orthorhombic Fe<sub>7</sub>C<sub>3</sub> (space group Pnma), dilute Bi solute by r²SCAN (remark: it replaces Fe) -> solution energy at the solubility limit 4.90 eV, ΔV 16.5 Å³ per solute atom
full-Heusler Co<sub>2</sub>FeGe, dilute As solute by r²SCAN (remark: it replaces Ge) -> solution energy at the solubility limit 0.61 eV, ΔV 1.7 Å³ per solute atom
zirconium lead sulfide (Zr<sub>5</sub>Pb<sub>3</sub>S) (space group P6<sub>3</sub>/mcm), dilute Ca solute by r²SCAN (remark: it replaces Zr) -> solution energy at the solubility limit 0.41 eV, ΔV 7.9 Å³ per solute atom
CaF2-type cobalt disilicide, dilute Mn solute by r²SCAN (remark: it replaces Co) -> solution energy at the solubility limit 0.88 eV, ΔV 4.5 Å³ per solute atom, impurity magnetic moment 1.8 μB
epsilon-Cu3Sn (space group Pmmn), dilute Si solute by r²SCAN (remark: it replaces Sn) -> solution energy at the solubility limit 0.36 eV, ΔV -8.8 Å³ per solute atom
magnesium nickel rhodium boride (Mg<sub>2</sub>NiRh<sub>5</sub>B<sub>2</sub>) (space group P4/mbm), dilute Cu solute by r²SCAN (remark: it replaces Ni) -> solution energy at the solubility limit 0.05 eV, ΔV 1.3 Å³ per solute atom
zirconium aluminum carbide (ZrAl<sub>8</sub>C<sub>7</sub>) (space group R-3m), dilute Y solute by r²SCAN (remark: it replaces Zr) -> solution energy at the solubility limit 0.64 eV, ΔV 5.6 Å³ per solute atom
ruthenium aluminum boride (Ru<sub>4</sub>Al<sub>3</sub>B<sub>2</sub>) (space group P4/mmm), dilute Co solute by r²SCAN (remark: it replaces Ru) -> solution energy at the solubility limit 0.00 eV, ΔV -4.1 Å³ per solute atom